First-principles data

HSE06+D3(BJ) predicts that NbWSSe3 [P3m1] has a softest optical mode frequency at q = 0 (negative if unstable) of 31.28 1/cm.
DFT (PBEsol) predicts that Sc₂SbS [P-6m2, #187] has a heat of formation of -1.39 eV atom⁻¹.
PET-OMAD-S+D3(BJ) (machine-learned potential) gives AlSiS [R-3m, #166] (at 4 GPa) an average lattice thermal conductivity at 300 K of 14.87 W/m-K, a κph(300 K) perpendicular to the c axis of 18.88 W/m-K, a c-axis phonon thermal conductivity κph at T = 300 K of 6.851 W/m-K and a mean phonon thermal conductivity κph at 300 K, excluding phonon-isotope scattering of 15.01 W/m-K.
PBEsol+D3(BJ) predicts that CsIF₂ [P6₃/mmc, #194] has a heat of formation of -2.18 eV atom⁻¹.